DFT results

compound  symmetry  case  theory  remark  result
perovskite-structured CaZrO3  -  film orientation: (111), biaxial strain: +2%, SG: P21/c, axes: pseudocubic, a ≤ b ≤ c  PBEsol on r2SCAN+rVV10 geometries  this method missed its lab check  ε_∞,aa 4.71; clamped-ion permittivity along the b axis 4.71; clamped-ion dielectric constant in the c direction 4.65
initially clean AlN(10-10) with 4.3 adsorbed HF molecules per nm²  -  lateral cell area of 0.93 nm²  r2SCAN+rVV10  -  mean net atomic charge (Bader) before modification, surface N that gains 1 added H neighbours -2.42 e; Q_Bader (mean, after modification) of surface N bonded to 1 added H -2.08 e; d_bb(N–Al), mean over intact back bonds, before modification, surface N bonded to 1 added H 1.804 angstrom; post-modification average N–Al back-bond distance (unbroken bonds) at surface N sites with 1 added H 1.886 angstrom
H2 adsorbed on Ru(10-15) precovered with 8.9 O per nm²  -  1.35 nm² cell  optB88-vdW//rev-vdW-DF2  the same calculation in rev-vdW-DF2 missed its lab check on clean surfaces; the search may have missed a lower arrangement of the layer  adsorption energy (negative values indicate binding) -0.18 eV
amorphous SiO2 with 4.1 Si-CH3 per nm²  -  C atom (bonded to 2 H, C and Al; one of 3 alike) of intact adsorbed AlEt3, coverage 0.69 per nm²  PBEsol ΔSCF on r2SCAN+rVV10 geometries  not checked against measurements; one small patch, and a learned potential made the glass; at best metastable, as a reacted form is lower  binding-energy shift ΔE_B of the C 1s level relative to C with 2 H, C and Al as neighbors in gaseous Et3Al -1.75 eV
SiHOCH(CH3)2* → CH3CH(CH3)O* + SiH* on Si-terminated C54-TiSi2(111)  -  -  rev-vdW-DF2  -  O-Si bond length in the transition state (breaking bond) 2.07 angstrom; imaginary frequency of the transition state (magnitude, rigid slab) 72 cm-1; q_Bader(ads) at the TS -0.67 e; ZPE difference between transition state and initial state -0.03 eV
monoclinic Ga2O3  -  defect pair of a vacant Ga site and a vacant O site, charge q = -1, host sites Ga (CN 4, d(Ga–O) = 1.84–1.87 Å), Ga (CN 4, d(Ga–O) = 1.84–1.87 Å), O (CN 3, d(O–Ga) = 1.84–1.94 Å) and Ga (CN 4, d(Ga–O) = 1.84–1.87 Å)  r2SCAN meta-GGA  such values missed their lab check, which had only other elements  defect-induced change in the 2p binding energy of one gallium atom 0.9 Å from the center of the defect (initial-state model, relative to the perfect crystal) -0.64 eV; defect-induced change in the 2p binding energy of one gallium atom 2.4 Å from the center of the defect (initial-state model, relative to the perfect crystal) -0.92 eV; initial-state Ga 2p BE shift vs. the perfect crystal (avg. of 2 atoms, 5.6 Å from defect center) 0.53 eV
aqueous-phase [Si(C2H3O2)(OH)4]−  -  trigonal bipyramidal, singlet, ligand bound by 1 carboxyl O; ligand, in any protonation state: acetate  B3LYP-D4/C-PCM with 12 explicit outer waters  -  mean Si–O_carboxyl distance 1.904 angstrom; mean Si–O(hydroxido) bond length 1.693 angstrom; n_HB donated to outer-shell waters 2; number of hydrogen bonds donated to the solute by outer-shell water molecules 8
cleavage of the VOCl–O bond in gas-phase VO2Cl  -  -  CCSD(T)//ωB97X-D3(BJ)  not checked against measurements; some of this molecule's thresholds have a large triples correction  bond strength (BDE, 0 K) 5.81 eV
oxidation by the HO2⁻ anion in water of the Ge-Si bond in a Ge(OSiH3)2(SiH3)-SiH3 cluster representing SiGe with a native oxide layer  -  extra explicit H2O: 3, etchant: 1 mol/L, reaction type: multistep oxidation  r2SCAN-D4/SMD//B3LYP-D4  this method missed its lab check; no saddle was found, so a constrained structure stands in for it  Gibbs energy at 25 °C of the second transition state, where the germanium–silicon bond breaks, referenced to infinitely separated reactants -1.3 kJ mol⁻¹
amorphous Ga-Zn mixed oxide with a molar Ga-to-Zn ratio of 2:1  -  Zn atom (bonded to 3 O; 3.70 Å from the defect) at an O vacancy (charge +2; the missing O was bonded to 1 Ga and 2 Zn; nearest metals Ga at 1.9 Å, Zn at 2.9 Å, Ga at 2.9 Å, Zn at 3.0 Å and Zn at 3.1 Å)  HSE06 on r2SCAN geometries  such values missed their lab check; a learned potential made the glass  ⁶⁷Zn quadrupolar coupling constant C_Q 58.5 MHz
amorphous In-Ga mixed oxide with a molar In-to-Ga ratio of 1:1  -  O atom (bonded to 2 In and 1 Ga at 1.91 to 2.04 Å), pristine structure from quench run 3  HSE06 on r2SCAN geometries  such values missed their lab check; a learned potential made the glass  ¹⁷O QCC (C_Q) 4.18 MHz
non-crystalline In–Ga–Zn oxide with [In]:[Ga]:[Zn] = 2:1:2  -  O atom (of a hydroxyl; neighbours Zn at 2.01 Å (which has 5 O), In at 2.25 Å (4 O); H at 0.981 Å; 0.98 Å from the defect) at interstitial H (charge -1; as a hydroxyl; nearest metals Zn at 2.4 Å, Zn at 2.4 Å, Zn at 2.6 Å, In at 2.9 Å and In at 3.0 Å)  HSE06 ΔSCF on r2SCAN geometries  a learned potential made the glass; it may ionize in a larger cell; metals trap two of the electrons, and in HSE06 such forms are almost never as stable as charge +1; includes a lasting rearrangement of the glass; without the cell's charged background, about 0.2 eV higher per unit of positive charge  O 1s core-level shift (CLS) from the mean O binding energy in the pristine film -0.11 eV
zinc-blende GeSi  F-43m, no. 216  F substitutional on Ge, μ_i = μ_i(pure element) for every species  rev-vdW-DF2 with HSE06 band edges  not checked against measurements  energy of defect formation with the Fermi level at the gap centre -0.80 eV; thermodynamically stable charge state at E_F = E_VBM + E_g/2 -1 e
amorphous Ga-Zn mixed oxide with a molar Ga-to-Zn ratio of 1:5  -  O atom (bonded to 1 Ga and 3 Zn; 2.97 Å from the defect) at an O vacancy (charge 0; the missing O was bonded to 4 Zn; nearest metals Zn at 1.5 Å, Zn at 1.7 Å, Zn at 2.0 Å, Zn at 2.1 Å and Zn at 2.8 Å)  HSE06 on r2SCAN geometries  such values missed their lab check; a learned potential made the glass; the sign means little, as η is near 1  ¹⁷O QCC (C_Q) 3.12 MHz
bare TiC(100)  -  reaction MoO2Cl2 → MoOCl2* + O*, 1.21 nm² cell  r2SCAN+rVV10  this method missed its lab check on barriers; a higher saddle may lie on the way  barrier height measured from the adsorbed state 1.86 eV; energy of the transition state with respect to the separated reactants -1.76 eV
corundum (Al2O3)  -  Nb substitutional on Al, ground-state configuration in each charge state  DD-r2SCAN  not checked against measurements  (+1/0) defect level above the top of the valence band 5.68 eV; pressure coefficient of the (+1/0) transition level relative to the valence band maximum 8 meV/GPa; pressure derivative of the (+1/0) level depth below the conduction-band minimum 42 meV/GPa
Au  Fm-3m, no. 225  Au-site Os at the (111) ISF  RPBE on r2SCAN geometries  not checked against measurements; this method finds another magnetic state  segregation energy at the site closest to the fault plane (negative = bound) 0.102 eV; segregation energy at the lowest-energy site near the fault (negative = bound) 0.008 eV
dissociative attachment process e + TaCl4I → Cl + TaCl3I⁻ in the gas phase  -  -  PBE0-D3(BJ)//ωB97X-D3(BJ)  not checked against measurements  0 K thermochemical limit for the reaction 1.61 eV
the reaction CHCHCC* → C2H2* + C2* on Mo(321)  -  -  harmonic transition-state theory on optB88-vdW//rev-vdW-DF2  the same calculation in rev-vdW-DF2 missed its lab check on barriers  log10 of the forward rate constant in s⁻¹ at 200 °C 4.2; log10 of the forward rate constant in s⁻¹ at 300 °C 5.7; log10 of the forward rate constant in s⁻¹ at 400 °C 6.8; common logarithm of the rate constant of the back reaction in s⁻¹ per site, at 300 °C and unit coverages 0.0
aqueous cleavage of the Sn-O bond of Sn(OH)3-OZn(OH)(H2O)2 (a cluster model of an oxide of In, Ga, Zn or Sn, such as IGZO or ITO) by HF2⁻  -  with 3 extra explicit water molecules and 1 M etchant, route where the new group first attaches to the metal  LC-ωPBE-D3(BJ)/SMD//B3LYP-D4  this method missed its lab check; the change with temperature is unreliable; the metal has fewer neighbors than in many solids, so may react far more easily than its film; the metal may hold too few waters; ωB97M-V's barriers on metals are below measured ones; forms with a further bridge, which can be much lower, were left out  log10 of the reaction rate per bond in 1/s from the Eyring equation at 80 °C with 1 M etchant 3.1
amorphous In-Zn mixed oxide with a molar In-to-Zn ratio of 1:5  -  Zn atom (bonded to 5 O; 3.23 Å from the defect) at interstitial H (charge +1; as a hydroxyl; nearest metals Zn at 2.4 Å, Zn at 2.4 Å, Zn at 2.4 Å, Zn at 2.5 Å and Zn at 2.5 Å)  LAK on r2SCAN geometries  such values missed their lab check; a learned potential made the glass  ⁶⁷Zn quadrupolar coupling constant C_Q 18.3 MHz
amorphous form of InGaZnO4  -  O atom (bonded to 2 Ga and 1 Zn at 1.85 to 1.94 Å), pristine structure from quench run 5  HSE06 on r2SCAN geometries  such values missed their lab check; a learned potential made the glass  ¹⁷O QCC (C_Q) 5.41 MHz
GB diffusion of Cd in fcc Cu, Σ9 (221)[1-10] symmetric tilt boundary  -  -  r2SCAN meta-GGA  this method missed its lab check; may depend on the cell's width  cadmium interstitial or interstitialcy migration barrier in the [11-4] direction 0.78 eV
Mo–Au pair (neutral atoms, isolated)  -  lowest state identified, spin-unrestricted SCF  scalar-relativistic r2SCAN  -  N↑ − N↓ at 0.8 Å separation 5; N↑ − N↓ at 0.9 Å separation 5; N↑ − N↓ at 1 Å separation 5; N↑ − N↓ at 1.1 Å separation 3; N↑ − N↓ at 1.2 Å separation 3; N↑ − N↓ at 1.3 Å separation 3